Calculated properties

Crystal & Symmetry & Case & Functional & Remark & Result \\
\hline
ZnMgO$_{2}$ & Pm & sheared by +0.75% between the [001] and [010] axes & DFT-PBEsol & - & electron band mass 0.25 m0 \\
Ti$_{2}$SrBaO$_{6}$ & Imm2 & uniaxially strained by +2.4% along [100] & PET-MAD-S 1.6 (machine-learned potential) & - & strain energy per atom 4.633 meV/atom; applied uniaxial stress (σ > 0 for tension) 4.798 GPa \\
Ga$_{4}$Cu$_{4}$Gd$_{2}$Ho & C2/m & - & PBE+U & - & a 15.53 angstrom; unit cell dimension b 4.320 angstrom; cell length c 6.634 angstrom; cell angle beta (conventional cell) 113.1 deg \\
Cs-I & - & - & optB88-vdW & - & average DOS within approximately ±0.2 eV of the Fermi level 0.969 states/eV per atom; Fermi-surface average of v$_{F}$ 6.347 10⁵ m/s \\
B2 LaMg & Pm$\bar{3}$m & - & PET-OMAD-S (machine-learned potential) & - & c$_{11}$ 32.82 GPa; c$_{12}$ 33.81 GPa; c$_{44}$ 27.85 GPa \\
TiW & P3m1 & - & DFT-PBE & - & average DOS within approximately ±0.2 eV of the Fermi level 1.336 states/eV per atom \\
Sc$_{2}$ZnS$_{4}$ & - & 2D sheet & DFT-PBEsol & doubtful & average DOS within approximately ±0.2 eV of the Fermi level 0.264 states/eV per atom \\
Cs3RbLi2In2I12 & R3m & - & DFT (LDA) & - & theoretical smallest direct gap 0.929 eV \\
Ni$_{8}$FePt$_{7}$ & Fmmm & fixed Mn$_{7}$FeNi$_{8}$ cell & DFT-PBE & - & average DOS within approximately ±0.4 eV of the Fermi level 1.359 states/eV per atom; spin polarization near the Fermi level -19.76 %; max. atomic spin moment m$_{s}$ 2.919 μB \\
Sr2ZrTiO6 & I4/m & - & DFT-PBE & - & ΔE (vs. P4/mmm phase) -28.57 meV/atom \\
PbGeO$_{3}$ & R32 & - & MACE-MPA-0 (machine-learned potential) & without LO-TO splitting & highest Γ-point phonon frequency 638 cm-1 \\
ZrHfSi$_{2}$O$_{8}$ & Cmm2 & fixed HfZrTi$_{2}$O$_{8}$ cell & DFT-PBE & doubtful & electron band mass 0.69 m0 \\